{"formula": "Ti10PdPt", "sg": "C2/m", "xc": "r2SCAN-L", "remark": "doubtful: it includes the strain energy of another functional's geometry", "E_mix (ref. Ti5Pd and Ti5Pt, both Cmmm) [meV/atom]": -2.082}